Task: estimate the DFT (r2SCAN) result for MgCa7 (space group No. 139).
Answer: imaginary part of the dielectric constant due to interband transitions at 3 eV 1.7 and imaginary part of the dielectric constant due to interband transitions at 5 eV 2.8

Q: What does DFT (r2SCAN) give for Pd7Er3P4 (space group No. 12)?
A: The imaginary part of the dielectric constant due to interband transitions at 3 eV is 12 and the imaginary part of the dielectric constant due to interband transitions at 5 eV is 7.0.

Q: What does DFT (r2SCAN) give for Zn6Ir5Ni (space group No. 65)?
A: The imaginary part of the dielectric constant due to interband transitions at 3 eV is 12 and the imaginary part of the dielectric constant due to interband transitions at 5 eV is 5.0.

Task: estimate the DFT (r2SCAN) result for copper palladium nitride (PdCu3N) (space group No. 221).
Answer: imaginary part of the dielectric constant due to interband transitions at 0.5 eV 15, imaginary part of the dielectric constant due to interband transitions at 0.75 eV 7.5, imaginary part of the dielectric constant due to interband transitions at 1 eV 6.3, imaginary part of the dielectric constant due to interband transitions at 1.25 eV 7.5, imaginary part of the dielectric constant due to interband transitions at 1.5 eV 9.6 and imaginary part of the dielectric constant due to interband transitions at 2 eV 16

Q: What does DFT (r2SCAN) give for Ni2Mn3 (space group No. 123)?
A: The imaginary part of the dielectric constant due to interband transitions at 0.5 eV is 82, the imaginary part of the dielectric constant due to interband transitions at 0.75 eV is 55, the imaginary part of the dielectric constant due to interband transitions at 1 eV is 29, the imaginary part of the dielectric constant due to interband transitions at 1.25 eV is 18, the imaginary part of the dielectric constant due to interband transitions at 1.5 eV is 16 and the imaginary part of the dielectric constant due to interband transitions at 2 eV is 13.

Task: estimate the DFT (r2SCAN) result for Al2CuZr (space group No. 166).
Answer: imaginary part of the dielectric constant due to interband transitions at 3 eV 17 and imaginary part of the dielectric constant due to interband transitions at 5 eV 12

Task: estimate the DFT (r2SCAN) result for Ga10CoLa3 (space group No. 47).
Answer: imaginary part of the dielectric constant due to interband transitions at 3 eV 17 and imaginary part of the dielectric constant due to interband transitions at 5 eV 9.3

Q: What does DFT (r2SCAN) give for Ga4NiCa (space group No. 63)?
A: The imaginary part of the dielectric constant due to interband transitions at 3 eV is 14 and the imaginary part of the dielectric constant due to interband transitions at 5 eV is 5.6.

Q: What does DFT (r2SCAN) give for GaCu5 (space group No. 189)?
A: The imaginary part of the dielectric constant due to interband transitions at 0.5 eV is 33, the imaginary part of the dielectric constant due to interband transitions at 0.75 eV is 20, the imaginary part of the dielectric constant due to interband transitions at 1 eV is 31, the imaginary part of the dielectric constant due to interband transitions at 1.25 eV is 36, the imaginary part of the dielectric constant due to interband transitions at 1.5 eV is 28 and the imaginary part of the dielectric constant due to interband transitions at 2 eV is 7.5.

Task: estimate the DFT (r2SCAN) result for Mg2ScGe (space group No. 123).
Answer: imaginary part of the dielectric constant due to interband transitions at 0.5 eV 19, imaginary part of the dielectric constant due to interband transitions at 0.75 eV 19, imaginary part of the dielectric constant due to interband transitions at 1 eV 19, imaginary part of the dielectric constant due to interband transitions at 1.25 eV 16, imaginary part of the dielectric constant due to interband transitions at 1.5 eV 15 and imaginary part of the dielectric constant due to interband transitions at 2 eV 16

Task: estimate the r2SCAN+rVV10 result for La4CSb2 (space group No. 139).
Answer: imaginary part of the dielectric constant due to interband transitions at 3 eV 8.8 and imaginary part of the dielectric constant due to interband transitions at 5 eV 9.8

Task: estimate the DFT (r2SCAN) result for PdIrTa2 (space group No. 123).
Answer: imaginary part of the dielectric constant due to interband transitions at 0.5 eV 40, imaginary part of the dielectric constant due to interband transitions at 0.75 eV 29, imaginary part of the dielectric constant due to interband transitions at 1 eV 25, imaginary part of the dielectric constant due to interband transitions at 1.25 eV 28, imaginary part of the dielectric constant due to interband transitions at 1.5 eV 33 and imaginary part of the dielectric constant due to interband transitions at 2 eV 22

Q: What does DFT (r2SCAN) give for SnInSc4C2 (space group No. 187)?
A: The imaginary part of the dielectric constant due to interband transitions at 3 eV is 9.2 and the imaginary part of the dielectric constant due to interband transitions at 5 eV is 8.2.

Task: estimate the DFT (r2SCAN) result for Au2Pd7La3 (space group No. 166).
Answer: imaginary part of the dielectric constant due to interband transitions at 0.5 eV 86, imaginary part of the dielectric constant due to interband transitions at 0.75 eV 48, imaginary part of the dielectric constant due to interband transitions at 1 eV 30, imaginary part of the dielectric constant due to interband transitions at 1.25 eV 30, imaginary part of the dielectric constant due to interband transitions at 1.5 eV 29 and imaginary part of the dielectric constant due to interband transitions at 2 eV 20

Task: estimate the DFT (r2SCAN) result for Ga4AgIr (space group No. 65).
Answer: imaginary part of the dielectric constant due to interband transitions at 0.5 eV 24, imaginary part of the dielectric constant due to interband transitions at 0.75 eV 22, imaginary part of the dielectric constant due to interband transitions at 1 eV 26, imaginary part of the dielectric constant due to interband transitions at 1.25 eV 24, imaginary part of the dielectric constant due to interband transitions at 1.5 eV 21 and imaginary part of the dielectric constant due to interband transitions at 2 eV 18

Task: estimate the DFT (r2SCAN) result for Hf7Sc (space group No. 71).
Answer: imaginary part of the dielectric constant due to interband transitions at 3 eV 16 and imaginary part of the dielectric constant due to interband transitions at 5 eV 8.3

Task: estimate the DFT (r2SCAN) result for GaSc5S4 (space group No. 87).
Answer: imaginary part of the dielectric constant due to interband transitions at 3 eV 6.8 and imaginary part of the dielectric constant due to interband transitions at 5 eV 5.2

Task: estimate the DFT (r2SCAN) result for Rh6MoMg5 (space group No. 71).
Answer: imaginary part of the dielectric constant due to interband transitions at 0.5 eV 75, imaginary part of the dielectric constant due to interband transitions at 0.75 eV 40, imaginary part of the dielectric constant due to interband transitions at 1 eV 35, imaginary part of the dielectric constant due to interband transitions at 1.25 eV 29, imaginary part of the dielectric constant due to interband transitions at 1.5 eV 26 and imaginary part of the dielectric constant due to interband transitions at 2 eV 28

Task: estimate the DFT (r2SCAN) result for Zn15Mg2Y2 (space group No. 166).
Answer: imaginary part of the dielectric constant due to interband transitions at 3 eV 18 and imaginary part of the dielectric constant due to interband transitions at 5 eV 4.9

Q: What does DFT (r2SCAN) give for Al3CuCo2 (space group No. 123)?
A: The imaginary part of the dielectric constant due to interband transitions at 3 eV is 13 and the imaginary part of the dielectric constant due to interband transitions at 5 eV is 10.

Task: estimate the DFT (r2SCAN) result for ZnPd7Sb2As2 (space group No. 139).
Answer: imaginary part of the dielectric constant due to interband transitions at 0.5 eV 69, imaginary part of the dielectric constant due to interband transitions at 0.75 eV 60, imaginary part of the dielectric constant due to interband transitions at 1 eV 51, imaginary part of the dielectric constant due to interband transitions at 1.25 eV 40, imaginary part of the dielectric constant due to interband transitions at 1.5 eV 29 and imaginary part of the dielectric constant due to interband transitions at 2 eV 20

Q: What does DFT (r2SCAN) give for Ba5YO6 (space group C2/m)?
A: The imaginary part of the dielectric constant due to interband transitions at 0.5 eV is 9.7, the imaginary part of the dielectric constant due to interband transitions at 0.75 eV is 4.4, the imaginary part of the dielectric constant due to interband transitions at 1 eV is 1.3, the imaginary part of the dielectric constant due to interband transitions at 1.25 eV is 0.66, the imaginary part of the dielectric constant due to interband transitions at 1.5 eV is 0.44 and the imaginary part of the dielectric constant due to interband transitions at 2 eV is 0.25.

Q: What does DFT (r2SCAN) give for Ga2Zr5Si2 (space group No. 64)?
A: The imaginary part of the dielectric constant due to interband transitions at 0.5 eV is 45, the imaginary part of the dielectric constant due to interband transitions at 0.75 eV is 41, the imaginary part of the dielectric constant due to interband transitions at 1 eV is 26, the imaginary part of the dielectric constant due to interband transitions at 1.25 eV is 25, the imaginary part of the dielectric constant due to interband transitions at 1.5 eV is 24 and the imaginary part of the dielectric constant due to interband transitions at 2 eV is 20.

Q: What does DFT (r2SCAN) give for HfPdPt (space group I4mm)?
A: The imaginary part of the dielectric constant due to interband transitions at 0.5 eV is 30, the imaginary part of the dielectric constant due to interband transitions at 0.75 eV is 31, the imaginary part of the dielectric constant due to interband transitions at 1 eV is 23, the imaginary part of the dielectric constant due to interband transitions at 1.25 eV is 23, the imaginary part of the dielectric constant due to interband transitions at 1.5 eV is 16 and the imaginary part of the dielectric constant due to interband transitions at 2 eV is 9.9.